Calculated properties

1. SrPbCu4O6 in C2/m, uniaxial strain ∥ [100]: -4.5%: GGA-PBEsol volume 13.1 Å³ per atom